Simulation summary

With PET-OMAD-S (machine-learned potential), we obtain for SbAlNP in No. 156 (lattice fixed to that of GaAlNP) (remark: without LO-TO splitting) a top optical phonon of 706 cm⁻¹.
With PET-OMat-S (machine-learned potential), we obtain for ScGaP in No. 189 (remark: without LO-TO splitting) a top optical phonon of 262 cm⁻¹.